First-principles data

Calculations on Ta3Co8Al [C2/m] (at 4.5 GPa) with PBEsol yield a computed electronic band gap of 0.00 eV.